Crystal & Case & Functional & Remark & Transition level above valence band of In0.5Ga0.5As (+1/0) [eV] & Transition level above valence band of In0.5Ga0.5As (+1/-1) [eV] \\
\hline
interstitial H near the interface of Al2O3 on In0.5Ga0.5As(110) & 0.1 Å into the In0.5Ga0.5As from interface 2, the lower (110) face of In0.5Ga0.5As against Al2O3, bonded to 1 As at charge +1, bonded to 1 Ga at charge -1 & r²SCAN & one site in one model; one charge is only metastable; its depth differs with its charge; the same calculation in HSE06 missed its lab check & 0.88 & 0.36 \\